Computed values

At the harmonic transition-state theory on rev-vdW-DF2 level, decomposition of adsorbed CHNH₂ to adsorbed NH₂ and adsorbed CH on Ir(111) with 9.7 preadsorbed F atoms per nm² (simulation cell of 1.03 nm² in the surface plane) (remark: this method missed its lab check on clean surfaces' barriers) shows a log10 k_fwd (s⁻¹) at 200 °C of -0.6, a log10 k_fwd (s⁻¹) at 300 °C of 1.9, a log10 k_fwd (s⁻¹) at 400 °C of 3.7 and a log10 of the reverse reaction rate per site in s⁻¹ at unit coverages and 300 °C of 4.4. At the HSE06 on r2SCAN geometries level, a Zn atom (bonded to 4 O; 3.59 Å from the defect) at interstitial H (charge -1; as H on metal; nearest metals Zn at 1.7 Å, In at 1.8 Å, In at 2.4 Å, In at 3.1 Å and Zn at 3.6 Å) in amorphous mixed oxide of indium, gallium and zinc in the atomic proportions 2:1:2 (remark: such values missed their lab check; a learned potential made the glass; usually not the lowest form at this charge) shows a ⁶⁷Zn quadrupolar coupling constant C_Q of -24.8 MHz.